First-principles data

Hf2NbTe6, neutral Te vacancy (next to 3 Hf) in a sheet, 27-atom cell; r2SCAN+D3(BJ)-ATM; density of states N(E) averaged over approximately EF ± 0.4 eV 0.361 states/eV per atom
La-Pt-Cu compound LaPt3Cu2 (#191), neutral Pt interstitial, 36 atoms/cell; r2SCAN; density of states N(E) averaged over approximately EF ± 0.4 eV 0.434 states/eV per atom
V2W3CN4 (Amm2), P substituting for N (site 3 of 4), 1 in 20; HSE06; density of states N(E) averaged over approximately EF ± 0.4 eV 0.305 states/eV per atom
ordered Hf0.5Zr0.5Ga3 (#123); PBEsol; density of states N(E) averaged over approximately EF ± 0.4 eV 0.390 states/eV per atom